First-principles data

| crystal | symmetry | functional | result |
|---|---|---|---|
| Sn2GeSi2CN8 | Pm | GGA-PBE | average distance between Si and its 4 nearest neighbours 1.765 Å; average distance between C and its 4 nearest neighbours 1.599 Å |
| ordered Ge0.5Si0.5O2 | C2 | GGA-PBEsol | average distance between Si and its 4 nearest neighbours 1.622 Å |
| InYSi2O7 | C2 | GGA-PBE | average distance between Si and its 4 nearest neighbours 1.646 Å |
| ordered Sn0.0625Si0.3125Ge0.625 | Imm2 | GGA-PBE | average distance between Si and its 4 nearest neighbours 2.452 Å |
| ordered Ge0.8Sn0.1Si0.1 | Cm | GGA-PBEsol | average distance between Si and its 4 nearest neighbours 2.417 Å; average distance between Sn and its 4 nearest neighbours 2.610 Å |
| SnCdSiGeO7 | P1 | GGA-PBE | average distance between Si and its 4 nearest neighbours 1.650 Å |
| ordered Sn0.25Si0.75S0.25Se1.75 | P1 | r²SCAN | average distance between Si and its 4 nearest neighbours 2.275 Å |
| thortveitite-type Y2Si2O7 | - | GGA-PBEsol | average distance between Si and its 4 nearest neighbours 1.640 Å |
| SiGeN2O | P2_1 | GGA-PBE | average distance between Si and its 4 nearest neighbours 1.717 Å; average distance between Ge and its 4 nearest neighbours 1.828 Å |
| Sn4Ge10SiC | Pm | GGA-PBEsol | average distance between Si and its 4 nearest neighbours 2.361 Å; average distance between C and its 4 nearest neighbours 2.239 Å |
| Sn3SiGe2 | Imm2 | GGA-PBEsol | average distance between Si and its 4 nearest neighbours 2.548 Å |
| GaNaSiGeO6 | C2 | GGA-PBEsol | average distance between Si and its 4 nearest neighbours 1.643 Å; average distance between Ge and its 4 nearest neighbours 1.754 Å |